DFT results

r2SCAN predicts that Ba2Sr3P3H in C2/m has a bulk modulus B of 39 GPa. HSE06 gives Sr4La4Al6WSiO24 in P4mm a theoretical bandgap of 3.74 eV. r²SCAN, of the electrons alone, at long wavelengths predicts that CsRbHfWB2O9 in C2 has a Δn of 0.021 and an index of refraction of 1.619. the Bethe-Salpeter equation (on r²SCAN's bands) gives KNaMg2H2F4 in P4/mmm a BSE binding energy of the lowest singlet exciton of 1.462 eV, a first bright exciton energy above S_1 of 0.000 meV, an energy spacing from the lowest singlet exciton (S_1) to the first nondark one of 0.000 meV, a total oscillator strength density of the lowest-lying bright exciton of 5.57 per nm³, an oscillator strength of the first bright exciton along its strongest polarization direction of 8.4 per nm³ and a singlet–triplet exchange splitting of the lowest exciton of 850.6 meV. r²SCAN+rVV10 predicts that LiSb2Se4 in Fd-3m has a G of 7 GPa and an elastic modulus (E) of 21 GPa. r2SCAN gives SrPb2Ge2O7 in R-3c a G of 26 GPa and an elastic modulus (E) of 65 GPa. HSE06 predicts that CuHg2AlTe4 in P2221 has a mean atomic volume of 31.3 A^3/atom. r²SCAN+U predicts that the (10-11) surface of 9R-barium manganite in R-3m has an IP of 4.28 eV. r2SCAN predicts that AuAlGeSe4 in I-4 has a density of 5.82 g cm⁻³, a ΔE vs. competing phases of 49 meV/atom and a cohesive energy of the solid of 3.48 eV per atom. r²SCAN+rVV10 predicts that SnSe in P63/mmc has a theoretical bandgap of 0.00 eV. In the lab, SnSe (phase not stated) shows a band gap of 0.9 eV (indirect, bulk). r2SCAN predicts that lithium orthoniobate in I-43m has a density of 3.99 g cm⁻³, a ΔE vs. competing phases of -35 meV/atom and a cohesive energy of the solid of 5.44 eV per atom. perturbation theory (r²SCAN) predicts that palladium disulfide in C2/c (temperature: 600, bands: hse06, carriers: electrons, doping: 19) has a clamped-ion permittivity ε_∞ used for AMSET transport calculations of 17.5. HSE06 gives Zn2GaTaN4 in I-4 a theoretical lowest direct bandgap of 4.40 eV and a theoretical band gap with SOC of 3.62 eV. r2SCAN predicts that cubic pyrochlore bismuth pyrotitanate has an electronic dielectric permittivity ε_el (r2SCAN meta-GGA) of 7.42. r²SCAN+rVV10 predicts that Cs2Ba4Zn5Sn29 in R3 (temperature: 300) has a lattice thermal conductivity along the most conductive direction at room temperature (BTE, r2SCAN) of 0.56 W/(m K), a lattice contribution to the thermal conductivity at room temperature (directional average, single isotope per element, r2SCAN + BTE) of 0.55 W/(m K), a four-phonon scattering fraction for heat-carrying modes at room temperature from the Boltzmann transport equation with r2SCAN of 19.0 %, a κ-weighted median phonon MFP (r2SCAN, BTE, 300 K) of 13.2 nm, a κ_lat along the a axis at room temperature from the phonon Boltzmann equation in r2SCAN of 0.56 W/(m K) and a component of the lattice thermal conductivity tensor along b at room temperature (DFT-r2SCAN, BTE) of 0.56 W/(m K). r2SCAN gives V4S7 in P21/m (remark: the magnetic order is undecided) a net magnetic moment μ of 0.55 μB/atom. r2SCAN gives Cu3Sn2Si3P6 in I-43m a G of 50 GPa and an elastic modulus (E) of 125 GPa. HSE06+D3 predicts that PtSn2Se6 in R-3 has a theoretical lowest direct bandgap of 1.80 eV, a density of 7.26 g cm⁻³ and a ΔE vs. competing phases of -10 meV/atom. r2SCAN gives Li2BaMo2O8 in C2/c a density of 3.65 g cm⁻³, a ΔE vs. competing phases of 37 meV/atom and a cohesive energy of the solid of 5.50 eV per atom. r2SCAN predicts that the (100) surface of SrCaHgGe in P4/nmm has a surface energy σ of 0.68 J/m^2. r²SCAN+U gives the (101) surface of ZnNiMnF6 in P42nm a surface energy σ of 0.79 J/m^2. r²SCAN+U with the gap of HSE06, with independent particles predicts that VMoO5F in P-1 has an imaginary refractive index k of the film at 248 nm of 1.47 and a film RI at 248 nm of 2.72. r2SCAN predicts that CaDy2Ta2WN6 in Pnma has a G of 145 GPa and an elastic modulus (E) of 356 GPa. Boltzmann equation in r²SCAN, with Si's mass set to 72.6 predicts that zinc-blende GeSi in F-43m (temperature: 300, mass of: Si, mass: 72.6) has a Tr(κ_ph)/3 at room temperature from the phonon Boltzmann equation at the r2SCAN level, with one atomic species assigned a different mass of 79.64 W/(m K), a r2SCAN Boltzmann-transport lattice thermal conductivity κ_l along the best-conducting direction at room temperature after mass substitution on one element of 79.64 W/(m K), a r2SCAN BTE phonon thermal conductivity κ_ph in the direction of poorest heat conduction at room temperature, with one element assigned a different mass of 79.64 W/(m K), a r2SCAN-BTE phonon thermal conductivity anisotropy factor (highest/lowest direction) at room temperature after changing the atomic mass of one element of 1.00, a direction-averaged κ_L at room temperature without isotope scattering (r2SCAN phonon BTE, modified atomic mass for one element) of 88.55 W/(m K) and a mean phonon Γ/ω at room temperature (r2SCAN BTE, atomic mass of one species altered) of 0.32 %. r²SCAN+D4 predicts that Si2Te in Cmcm has a ΔH_f of 0.00 eV per atom. r²SCANh predicts that Sr3Ga2As4 in C2/c has a ΔH_f of -1.08 eV per atom. r²SCAN+rVV10 gives the (010) surface of In5As3Se3 in Pmm2 a surface energy σ of 0.61 J/m^2. PBEsol gives MgZr3N4 in Pm-3m a G of 176 GPa and an elastic modulus (E) of 426 GPa. r²SCAN+U predicts that Lu3CuO6 in P-1 has a theoretical bandgap of 0.57 eV. r2SCAN predicts that Pd7Te3 in C2/m has a density of 10.45 g cm⁻³, a ΔE vs. competing phases of 102 meV/atom, a cohesive energy of the solid of 3.77 eV per atom and a DOS(E_F) of 0.58 per eV per atom. r2SCAN gives BiInS2 in R-3m a ΔH_f of -0.40 eV per atom. r2SCAN gives Dy3Er3Pb2B2 in Amm2 (remark: 4f moments left out) a maximum on-site magnetic moment of 0.12 Bohr magnetons, a μ_0M_s of 0.07 T and an absolute value of the spin polarization at E_F of 26 %.